| Crystal | Theory | Remark | Result |
|---|---|---|---|
| Sc5Si3 on 6H-SiC(000-1) | r2SCAN with HSE06 band edges | this method failed its lab check | electron barrier 0.94 eV; hole barrier 1.96 eV |
| cubic LaMg(110)/trigonal ZrTe2(0001) junction | r2SCAN+rVV10 | - | work of separation 1.46 J/m²; shortest distance across 2.87 Å; contact potential -1.64 eV |
| Sb(0001)/InTaO4(010) (wolframite structure) | r2SCAN+rVV10 | - | spacing 2.38 Å |
| wurtz-stannite Cu2HgSiS4(110) covered by tetragonal WSi2(001) | r2SCAN+rVV10 with HSE06 band edges | this method failed a lab check: a barrier's change between two metals on one substrate | electron barrier 0.33 eV; hole barrier 1.31 eV |